bare amorphous InGaZnO4, surface O atom (bonded to H, Ga and In; donating an H bond to O; 0.3 Å below the adsorbate-free surface's top heavy atom) beside reacted HBr (split into Br (on Zn) and H (on O)), coverage 0.86 per nm² by r²SCAN+rVV10 (remark: one small patch, and a learned potential made the glass; other products may be lower) → oxygen–hydrogen bond length 0.98 angstrom, oxygen–gallium bond length 1.90 angstrom, oxygen–indium bond length 2.13 angstrom, H···O distance as donor D in D–H···O 2.00 angstrom
amorphous gallium zinc oxide with an atomic Ga:Zn ratio of 2:1, O atom (bonded to 2 Ga and 1 Zn at 1.83 to 1.94 Å), defect-free quenched configuration #2 by HSE06 on r²SCAN geometries (remark: such values missed their lab check; a learned potential made the glass) → ¹⁷O C_Q 3.05 MHz
ZnO (space group No. 186), wurtzite, (0001)[1-100] shear, all other stress components relaxed by RPBE → true shear stress at a shear strain of 36.8% 8.06 GPa
CoCl2(10-14), top Co atom (originally bonded to 5 Cl) carrying 1 OCH3 (the surface has 1 Cl fewer), 1.49 nm² slab cell by r²SCAN+rVV10 → Bader partial charge on the cobalt atom 1.24 e, total Bader charge on the ligands -0.64 e, outward relaxation of the Co atom -0.07 angstrom, shortest cobalt–surface bond length 2.31 angstrom, number of unbroken bonds between the Co atom and the surface 4
4H-SiC (space group P63mc), Sb on C's site, 4H polytype, hexagonal (h) C site, neutral, 1 unpaired electron, 1e20 defects/cm³, averaged over directions by HSE06 (partly with r²SCAN force constants) + T-matrix and Boltzmann transport (remark: the same calculation in r2SCAN missed its lab check; leaves out scattering by the defect's spin or reorientation; from a small supercell, whose images affect the defect strongly) → LTC at 300 K with a 20 nm boundary MFP 24.6 W/(m K), LTC at 300 K with a 100 nm boundary MFP 50.5 W/(m K), LTC at 300 K with a 1000 nm boundary MFP 79.6 W/(m K)
hydroxylated m-HfO2(-111) with terminal and bridging OH coverages of 2.3 and 2.3 nm⁻², N atom (in C6H18N3Zr; bonded to 2 C and Zr) of reacted Zr(NMe2)4 (split into C6H18N3Zr (on Hf and O) and C2H7N (with H from the slab, with no bond to the surface)), areal coverage of 0.76 per square nanometer by r²SCAN+rVV10 (remark: other products may be lower) → shortest N-C bond distance 1.44 angstrom, maximum bond distance r_max(N–C) 1.45 angstrom, nitrogen–zirconium bond length 2.07 angstrom, Δz above the uppermost heavy atom of the adsorbate-free surface 2.9 angstrom
In,Ta co-doped antipolar orthorhombic Pbca ZrO2 with 3.12% In and 3.12% Ta on the cation sites, zero pressure, one Zr30InTaO64 SQS by r²SCAN+rVV10 → effective coordination number of In 6.8, average bond length of In 2.209 angstrom, effective coordination number of Zr 6.8, average bond length of Zr 2.149 angstrom, effective coordination number of Ta 6.7, average bond length of Ta 2.051 angstrom
Si0.75Ge0.25(001) 2×1 surface with spectator H adatoms away from the reaction site, reaction Cl* + H* → HCl(g) (recombinative desorption) at the two atoms of one dimer (Si-Cl and Si-H), in-plane supercell area 2.41 nm² by r²SCAN+rVV10 (remark: not checked against measurements; one random arrangement of the alloy) → reaction energy to the separated products 3.04 eV, energy change of reaction up to the adsorbed products 2.77 eV, E_des (product) 0.27 eV
Σ25 (534)/[11-2] symmetric tilt boundary in a bcc Mo bicrystal by r2SCAN meta-GGA → radius of the largest interstitial hole, to the nearest nucleus 2.09 angstrom
CH3CH(CH3)O* → CH3C(CH3)O* + H* on Ru(0001) by harmonic transition-state theory on r²SCAN+rVV10//rev-vdW-DF2 (remark: the same calculation in rev-vdW-DF2 missed its lab check on barriers) → log10 k_f(200 °C) in s⁻¹ 6.2, log10 k_f(300 °C) in s⁻¹ 7.4, log10 k_f(400 °C) in s⁻¹ 8.3, log10 of the reverse reaction rate per site in s⁻¹ at unit coverages and 300 °C 7.0
the reaction W(CH2)* → W* + CH2* on Si-terminated tetragonal WSi2(112) by r²SCAN+rVV10//rev-vdW-DF2 (remark: this method puts whole depositions too far uphill; the surface itself rearranges) → reaction energy relative to isolated adsorbed species, without coadsorbate interactions 0.47 eV
α-Al2O3 (space group R-3c), C on Al's site next to C on Al's site, in its lowest form at each charge by HSEsol (remark: the supercell may bias an open shell's anisotropy; not checked against measurements) → strain derivative of the defect formation energy, dE_f/dε, for biaxial tension in the (001) plane, q = +3, E_F at the VBM 346 meV/%, lowest slope of formation energy vs. tensile strain among defect orientations, uniaxial stress along [100], charge +3, Fermi level at the valence band maximum 88 meV/%, max. dE_f/dε over orientations (uniaxial stress ∥ [100], tensile ε > 0, q = +3, E_F = E_VBM) 148 meV/%
CO adsorbate on IrSi(011) with Si termination, indexed with axes b < a < c by rev-vdW-DF2 → d(C_ads–Ir_surf), shortest 2.01 angstrom, C–O bond distance in the adsorbate 1.18 angstrom
TiAl (space group No. 123), freestanding [001]-oriented nanowire, 0.63 nm in diameter,, indices of the four-atom cell, 8 atoms per repeat, as Al4Ti4 by r2SCAN meta-GGA (remark: this method missed its lab check on elements' work functions; magnetic here, unlike the bulk, perhaps spuriously) → workfunction ϕ 3.57 eV
uncovered (111) face of CoSi2 with a terminal silicon–cobalt–silicon trilayer, Cl atom (in BCl2; bonded to B, and to Si of the surface) of reacted BCl3 (split into BCl2 (on Co and Si) and Cl (on Co and Si)), areal coverage of 0.91 per square nanometer by PBEsol ΔSCF on r²SCAN+rVV10 geometries (remark: not checked against measurements; other products may be lower) → chemical shift of the chlorine 2p3/2 binding energy relative to chlorine bonded to boron in BCl3 vapour, corrected by adding the work function of the adsorbate-free surface -2.39 eV
Dy2O3 (space group No. 206), germanium substitutional on dysprosium, site 8a, first coordination shell 6 × O, average site–O distance 2.28 Å by r2SCAN meta-GGA → Q_Bader(Ge), q = +1 2.43 e, Q_Bader(Ge), q = -1 1.29 e